Simulation summary

Formula & Symmetry & Method & Result \\
\hline
Ti2PdPt5 & Pbam & r2SCAN meta-GGA & interband part of Im ε(ω) at a photon energy of 3 eV 32; interband part of Im ε(ω) at a photon energy of 5 eV 6.9 \\
Zr$_2$InC MAX phase & - & r2SCAN meta-GGA & interband part of Im ε(ω) at a photon energy of 0.5 eV 21; interband part of Im ε(ω) at a photon energy of 0.75 eV 22; interband part of Im ε(ω) at a photon energy of 1 eV 27; interband part of Im ε(ω) at a photon energy of 1.25 eV 18; interband part of Im ε(ω) at a photon energy of 1.5 eV 19; interband part of Im ε(ω) at a photon energy of 2 eV 18 \\
Hf4SiN2 & Cmcm & r2SCAN meta-GGA & interband part of Im ε(ω) at a photon energy of 0.5 eV 53; interband part of Im ε(ω) at a photon energy of 0.75 eV 40; interband part of Im ε(ω) at a photon energy of 1 eV 39; interband part of Im ε(ω) at a photon energy of 1.25 eV 30; interband part of Im ε(ω) at a photon energy of 1.5 eV 23; interband part of Im ε(ω) at a photon energy of 2 eV 19 \\
Ca$_4$InO$_5$ & I4/m, no. 87 & r2SCAN meta-GGA & interband part of Im ε(ω) at a photon energy of 0.5 eV 0.00; interband part of Im ε(ω) at a photon energy of 0.75 eV 0.00; interband part of Im ε(ω) at a photon energy of 1 eV 0.00; interband part of Im ε(ω) at a photon energy of 1.25 eV 0.00; interband part of Im ε(ω) at a photon energy of 1.5 eV 0.00; interband part of Im ε(ω) at a photon energy of 2 eV 0.00 \\